Simulation summary

TASK predicts that a V_O–N complex near the a-Al₂O₃/bixbyite In₂O₃(001) interface (0.1 angstroms inside the Al₂O₃ (amorphous) from interface 1) (remark: one site in one model; shallow levels aren't counted; includes a wider rearrangement of the stack) has a charge state of lowest formation energy with EF at the VBM of In₂O₃ in the bixbyite structure of 3 e and an equilibrium charge state (EF at the CBM of bixbyite-type In₂O₃) of -1 e.